{"formula": "ZnHg3Te4", "sg": "R3m", "xc": "DFT-HSE06", "calculated energy band gap [eV]": 0.30}
{"formula": "CH5NO2", "sg": "Pc", "case": "P = 2 GPa", "xc": "DD-RSH-CAM", "calculated energy band gap [eV]": 9.44}